r2SCAN gives AgHF2 (P63/mmc) a computed minimum direct band gap of 2.010 eV.
HSE06+D3(BJ) gives C2I4O2Pt2 (C2/c) (at 1 GPa) a computed minimum direct band gap of 2.569 eV.
MS2 predicts that BrPdTe (C2/m) has a computed minimum direct band gap of 0.808 eV.
HSE06+D3(BJ) gives SeTeZr (P2$_{1}$/m) (remark: doubtful) a computed minimum direct band gap of 0.539 eV.
HSEsol predicts that C$_{18}$H$_{12}$N$_{2}$Te$_{2}$ (C2) has a computed minimum direct band gap of 3.174 eV and a m$_{h}$* (harmonic average over directions) of 2.382 m_e.
HSE06 gives K$_{3}$AlF$_{6}$ (potassium hexafluoroaluminate) (I4/m) a computed minimum direct band gap of 8.763 eV.
GW (G₀W₀@PBE) predicts that Mg$_{2}$Si (magnesium silicide) (Fm-3m) (+1.6% uniaxial strain along [111]) has a computed minimum direct band gap of 2.246 eV. In the lab, unstrained Mg2Si (antifluorite, Fm-3m) shows a smallest direct gap of 2.27 eV (E0 transition at k = 0, tentative assignment, electroreflectance).
TPSS predicts that Ba$_{3}$CaHf$_{2}$O$_{8}$ (P-3m1) has a computed minimum direct band gap of 3.926 eV.